DFT results

| compound | space group | case | method | remark | result |
|---|---|---|---|---|---|
| Si(100)-(2×1), with one NH2 and one H on each dimer, and every NH2 on the same side of the row | - | C atom (bonded to 3 H and Ga; one of 3 alike) of intact adsorbed GaMe3, coverage 0.85 per nm² | r²SCAN on r²SCAN+rVV10 geometries | - | ground-state QTAIM charge of C -0.41 e; Bader charge on C in the core-hole state, including the charge of the hole -1.20 e; ΔN_Bader of the adsorbate (core-hole state minus ground state, overestimates charge transfer) 0.09; range of initial-state C 1s core-level shifts among like atoms (max − min) 0.25 eV |
| hydroxylated monoclinic HfO2(-111) surface (2.3 terminal OH/nm², 2.3 bridging OH/nm²) | - | C atom (bonded to H and C, and to O of the surface) of intact adsorbed C2H2, coverage 0.76 × 10¹⁴ cm⁻² | r²SCAN on r²SCAN+rVV10 geometries | a bond of the surface opens | ground-state QTAIM charge of C 0.05 e; Bader charge on C in the core-hole state, including the charge of the hole -0.68 e; ΔN_Bader of the adsorbate (core-hole state minus ground state, overestimates charge transfer) 0.71 |
| Si0.5Ge0.5(100)-(2×1):Cl with one Cl per dimer atom | - | C atom (in C6H16NSi; bonded to 3 H and C; one of 4 alike) of reacted SiH3(NiPr2) (split into C6H16ClNSi (with Cl from the slab, with no bond to the surface) and H (on Ge)), coverage 0.82 × 10¹⁴ cm⁻² | r²SCAN on r²SCAN+rVV10 geometries | one random arrangement of the alloy; other products may be lower | ground-state QTAIM charge of C 0.02 e; Bader charge on C in the core-hole state, including the charge of the hole -1.10 e; ΔN_Bader of the adsorbate (core-hole state minus ground state, overestimates charge transfer) 0.06; range of initial-state C 1s core-level shifts among like atoms (max − min) 0.13 eV |
| TMS-functionalized α-cristobalite SiO2(101) with 2.4 O-TMS and 2.4 OH per nm² | - | C atom (in a molecule with no bond to the surface; bonded to N and 2 C; C-N 1.37 Å, C-C 1.40 to 1.41 Å) of intact adsorbed benzotriazole, coverage 0.61 × 10¹⁴ cm⁻² | r²SCAN on r²SCAN+rVV10 geometries | one of several forms of this termination | ground-state QTAIM charge of C 0.45 e; Bader charge on C in the core-hole state, including the charge of the hole -0.82 e; ΔN_Bader of the adsorbate (core-hole state minus ground state, overestimates charge transfer) 0.08 |
| hydroxylated (0001)-oriented α-Al2O3 slab with 5.1 singly coordinated and 5.1 bridging OH groups per nm² | - | C atom (in C3H9Si; bonded to 3 H and Si; one of 3 alike) of reacted SiMe3Cl (split into C3H9Si (on O) and Cl (on Al)), coverage 0.73 × 10¹⁴ cm⁻² | r²SCAN on r²SCAN+rVV10 geometries | other products may be lower | ground-state QTAIM charge of C -0.77 e; Bader charge on C in the core-hole state, including the charge of the hole -1.43 e; ΔN_Bader of the adsorbate (core-hole state minus ground state, overestimates charge transfer) 0.09; range of initial-state C 1s core-level shifts among like atoms (max − min) 0.24 eV |
| 4H-silicon carbide | P63mc | Tc atom occupying a Si lattice site, 4H polytype, charge -1, on the Si site with 4 C at 1.89 to 1.90 Å, atom: C with 3 Si at 1.83 Å and 1 Tc at 2.03 Å, 2.0 Å from the defect | DFT (r2SCAN) | - | C Bader charge q (ground state) -2.44 e; Δq_Bader(C) relative to the pristine bulk 0.29 e |